hydroxylated α-cristobalite SiO2(101) (single silanols, 4.9 OH/nm²), N atom (bonded to 2 C and Al; accepting an H bond from O; one of 3 alike) of intact adsorbed Al(NEt2)3, areal coverage of 0.61 per square nanometer by r2SCAN+rVV10 (remark: at best metastable, as a reacted form is lower) → bond length N-C 1.48 Å, bond length N-Al 1.86 Å, hydrogen-bond length from H to its acceptor (accepted from O) 1.86 Å, height above the adsorbate-free surface's top heavy atom 1.8 Å
Si (Fd-3m) with Ti on 0.781% of the Si sites (3.9×10²⁰ cm⁻³), periodic array of neutral dopants, at the undoped r2SCAN lattice, no spin-orbit coupling by HSE06 on r2SCAN geometries (remark: not checked against measurements) → band velocity relative to the undoped band's (corrected for the array's band folding, conduction band, at the level that one electron per dopant would reach) 0.95, spectral weight kept by the unfolded band (conduction band, at the level that one electron per dopant would reach) 78 %, share of the band on Ti (conduction band, at the level that one electron per dopant would reach) 22 %, share of the band on the replaced atom before doping (conduction band, at the level that one electron per dopant would reach) 0.8 %
alpha-Ge, defect pair of substitutional Sb and substitutional P, total magnetization (μB): 0 for q = +2, 1 for q = +1 by DD-r2SCAN + one-dimensional multiphonon theory with HSE06 coupling (remark: one charge is never the lowest (negative U); the pair isn't bound at some charges; from an extrapolated curve; near or past the s-wave limit, so it only shows fast capture; such values missed their lab check badly, and real capture can be far faster) → direct multiphonon capture cross-section at 300 K (electron capture at charge +2) 4.8e-13 cm²
reaction NiCp(NO)* → Ni(Cp)* + NO* on Ni-terminated δ-Ni2Si(100) (axes b < a < c) precovered with 2.9 N(CH3)2 per nm², 1.05 nm² surface supercell by harmonic transition-state theory on RPBE//rev-vdW-DF2 (remark: the barrier may be too high, as the path starts above the reactants' lowest state; the layer rearranges into a higher form than its reference, and a lower one may exist; may be too fast, as any rise to the separated fragments isn't counted) → log10 of the reaction probability per collision from the gas (300 °C, if the layer doesn't block it) -13.2
unsupported (001) nanosheet comprising 6 cationic layers of m-Hf0.5Zr0.5O2 (P21/c), Hf and Zr alternating by plane, 2×1 in-plane cell, bare surfaces, substitutional Zn on Hf (1) and O vacancies (1) per 53 Å² cell, dopants in the subsurface cation layer at the face with the lower undoped vacuum level by PBEsol on r2SCAN+rVV10 geometries (remark: not checked against measurements) → solution energy (taking up wurtzite ZnO and giving off monoclinic HfO2) 0.821 eV per Zn, change on doping in the vacuum-level step (face with the higher vacuum level before doping minus face with the lower vacuum level before doping) -0.45 eV
amorphous mixed oxide of indium, gallium and zinc in the atomic proportions 1:1:2, O atom (bonded to 1 In, 1 Ga and 2 Zn; 2.54 Å from the defect) at interstitial H (charge -1; as a hydroxyl; nearest metals Zn at 2.4 Å, In at 2.6 Å, In at 2.7 Å, Ga at 2.9 Å and Zn at 2.9 Å) by HSE06 on r2SCAN geometries (remark: such values missed their lab check; a learned potential made the glass; it may ionize in a larger cell; metals trap two of the electrons, and in HSE06 such forms are almost never as stable as charge +1; includes a lasting rearrangement of the glass) → quadrupole coupling C_Q of ¹⁷O 2.66 MHz
amorphous indium gallium oxide with an atomic In:Ga ratio of 2:1, In atom (bonded to 5 O; 3.76 Å from the defect) at interstitial H (charge -1; as H on metal; nearest metals In at 1.8 Å, Ga at 2.5 Å, Ga at 2.8 Å, Ga at 2.9 Å and Ga at 3.0 Å) by LAK on r2SCAN geometries (remark: such values missed their lab check, which had only other elements; a learned potential made the glass; usually not the lowest form at this charge; includes a lasting rearrangement of the glass) → quadrupole coupling C_Q of ¹¹⁵In 185 MHz
protolysis MoO2F2 + (CH3)2NNH2 → MoO2(CH3N(CH3)NH)F + HF (gas phase) by ωB97X-D3(BJ) → activation entropy at 298 K and 1 bar (from separated reactants, singlet path) -187.8 J/(mol K), zero-point contribution to the activation enthalpy (from separated reactants, singlet path) -4.1 kJ/mol
glassy La2Si2O7, reaction La-O + HCl → La-Cl + H-O of one molecule with one La-O bond, typical site, 2.64 Å La–O bond between the attacked La (bonded to 8 O) and the leaving O (bonded to 1 Si and 3 La, at 94°, 98° and 113° to the bond), product side by r2SCAN+rVV10 (remark: a learned potential made the glass; other bonds change too; the molecule falls apart with no barrier; the attacked bond doesn't fully break) → Bader charge of the attacked La 2.21 e, Bader charge of the leaving O -1.52 e, Bader charge of the molecule's Cl -0.74 e, Bader charge of the transferred H 0.66 e
amorphous mixed oxide of indium, gallium and zinc in the atomic proportions 3:1:1, In atom (bonded to 6 O; to 5 O without the defect; 3.71 Å from the defect) at an O vacancy holding one H (charge -1; as H on metal; the missing O was bonded to 2 In and 1 Ga; nearest metals In at 2.0 Å, Ga at 2.2 Å, In at 2.3 Å, In at 3.4 Å and Ga at 3.6 Å) by r2SCAN (remark: not checked against measurements; a learned potential made the glass; metals trap two of the electrons, and in HSE06 such forms are almost never as stable as charge +1; without the cell's charged background, about 0.2 eV higher per unit of positive charge; with the core hole its sign may differ) → initial-state In 1s binding-energy shift (relative to its element's mean in the defect-free film) -0.10 eV, initial-state In 1s binding-energy shift (relative to the same atom without the defect) -0.26 eV
Sn at the (11-24)[1-100] symmetric tilt grain boundary in hcp Ru, most stable site, one solute atom per 0.65 nm² by r2SCAN → shortest Sn-Ru distance from the solute 2.79 Å, Bader charge of the Sn solute 0.53 e, Voronoi volume of the Sn solute 16.7 Å³
rhombohedral perovskite AlLaO3, Nb on the La site by r2SCAN → Bader charge of the Nb atom (defect charge +2) 2.82 e, Bader charge of the Nb atom (defect charge +1) 2.41 e, Bader charge of the Nb atom (defect charge 0) 2.00 e, Bader charge of the Nb atom (defect charge -1) 1.65 e
Al2O3/Al0.25Ga0.75N(0001), Al atom (bonded to 1 O at 1.77 Å, 1 F at 1.79 Å and 2 N at 1.86 to 1.89 Å; bonded to the added F; 0.6 Å into the Al0.25Ga0.75N from the interface at the Ga face (0001) of Al0.25Ga0.75N) at an N vacancy with added F (charge 0; 0.6 Å into the Al0.25Ga0.75N from the interface at the Ga face (0001) of Al0.25Ga0.75N) in a stack by r2SCAN ΔSCF on HSE06 geometries (remark: atoms' shifts narrowly missed their lab check; one small model of the interface; the glass has partly ordered; the frozen core made Al's shifts 12% off in test molecules) → core-level Al 2p binding-energy shift (relative to the same atom without the defect) 0.74 eV
Zn_Hf near the a-HfO2/a-In3GaZn2O8 interface, layer: amorphous HfO2, distance from interface 2: 2.5 Å, bonded atoms: 7 O by HSE06 (remark: one site in one model) → net spin moment (charge state -2) 0.00 μB, length of the Zn atom's shortest bond, to O (charge state -2) 2.060 Å, intrinsic atomic orbital (IAO) charge of the Zn atom (charge state -2) 1.53 e
BN (F-43m), interstitial Fe, charge +1, 1 unpaired electron, no free-carrier scattering, 1e20 defects/cm³, 300 K, relaxation-time approximation by HSE06 (partly with r2SCAN force constants) + T-matrix and Boltzmann transport (remark: the same calculation in r2SCAN missed its lab check on dopants that give free carriers; the defect's scattering is probably a little low; leaves out scattering by the defect's spin or reorientation; from a small supercell, whose images affect the defect strongly; rough, as a distortion around the defect is nearly unstable) → phonon frequency (below which 50% of the heat is carried) 11 THz, phonon mean free path (below which 50% of the heat is carried) 45 nm
amorphous In-Ga-Zn oxide (In:Ga:Zn = 1:1:4), Zn atom (neighbours O at 1.93, 1.94 and 2.05 Å; H at 1.86 Å; nearest metal Zn at 2.91 Å; 1.86 Å from the defect) at an O vacancy holding one H (charge +1; as H on metal; the missing O was bonded to 2 In and 2 Zn; nearest metals In at 1.9 Å, Zn at 2.0 Å, Zn at 2.2 Å, In at 3.0 Å and Ga at 3.0 Å) by LAK on r2SCAN geometries (remark: such values missed their lab check; a learned potential made the glass) → quadrupole coupling C_Q of ⁶⁷Zn 31.1 MHz, field-gradient asymmetry η 0.28
amorphous mixed oxide of indium, gallium and zinc in the atomic proportions 3:2:1, O atom (bonded to 2 In and 2 Ga; 3.64 Å from the defect) at interstitial H (charge -1; as a hydroxyl; nearest metals Ga at 2.4 Å, In at 2.8 Å, Zn at 2.9 Å, Zn at 3.0 Å and Ga at 3.6 Å) by LAK on r2SCAN geometries (remark: such values missed their lab check; a learned potential made the glass; it may ionize in a larger cell; metals trap two of the electrons, and in HSE06 such forms are almost never as stable as charge +1; includes a lasting rearrangement of the glass) → quadrupole coupling C_Q of ¹⁷O 2.13 MHz
B1 MgO, Hf on the Mg site, charge +1, spin 1/2, about D4h symmetry by r2SCAN on HSE06 geometries → net spin on all the Hf atoms 0.64 electrons, net spin on all the Mg atoms 0.06 electrons, net spin on all the O atoms 0.30 electrons
amorphous mixed oxide of indium, gallium and zinc in the atomic proportions 1:3:2, mean spectrum of 8 random O atoms, pristine, quenched model 6, 1 eV broadening, energies calibrated against the measured ZnO peak by LAK with a full core hole on r2SCAN geometries (remark: not checked against measurements; a learned potential made the glass) → peak cross-section of the O K-edge absorption (1st of 2 peaks) 1.12 Mb, peak cross-section of the O K-edge absorption (2nd of 2 peaks) 0.37 Mb
bare (0001)-oriented β-Si3N4 surface, C atom (bonded to 2 H, N and C; C-N 1.50 Å, C-C 1.52 Å) of intact adsorbed Zr(NEtMe)4, areal coverage of 0.67 per square nanometer by r2SCAN on r2SCAN+rVV10 geometries (remark: the surface is metastable, as it has a lower form; partly dissociated, with a bond stretched by over 18%) → Bader charge of C (ground state) 0.27 e, Bader charge of C (with the core hole, counting its charge) -0.79 e, adsorbate's gain of Bader electrons with the core hole (which overstates the charge transfer) 0.16
TiC (Fm-3m), vacancy-assisted Bi migration, Ti sublattice, paired with V_Ti, rich limits at the elemental references or the onset of spontaneous vacancy formation, other compounds not considered by PBEsol on r2SCAN geometries (remark: the same calculation in r2SCAN missed its lab check; a lower path may be missing; diffusion in real samples may be far faster) → activation energy of diffusion with equilibrium vacancies (Ti-rich) 7.37 eV, activation energy of diffusion with equilibrium vacancies (C-rich) 6.70 eV
one Cd atom on free-standing monolayer 1T-TiS2 with one S vacancy in the upper face by r2SCAN+rVV10 (remark: this method missed its lab check) → binding energy (at its deepest site, against the free atom, positive if bound) 1.16 eV, energy relative to the free atom (at the transition state for passing through) 1.27 eV, energy relative to bulk Cd (at its deepest site) 0.17 eV, energy relative to bulk Cd (at the transition state for passing through) 2.60 eV, energy relative to an adatom on the pristine sheet (at its deepest site) -0.50 eV, energy relative to an adatom on the pristine sheet (at the transition state for passing through) 1.93 eV
monoclinic ZrO2 (P21/c), Ca on Zr's site next to a vacancy of O, charge +1, spin 1/2, on the O site with 3 Zr at a mean 2.09 Å, about C1 symmetry, nucleus: Zr with 7 O at 2.03 to 2.27 Å, 2.15 Å from the atom with the most spin by r2SCAN on HSE06 geometries (remark: this charge is never the stable one) → quadrupole coupling eQVzz/h of ⁹¹Zr -14.1 MHz, net spin on the atom (in its Voronoi cell) -0.014 electrons
reaction Ti(N(CH3)2)2Cl* → Ti(N(CH3)2)Cl* + N(CH3)2* on Si/Ti-terminated C54-TiSi2(131) (axes a < b < c) by RPBE//rev-vdW-DF2 (remark: this method puts whole depositions too far uphill) → reaction energy (each species adsorbed separately) -0.09 eV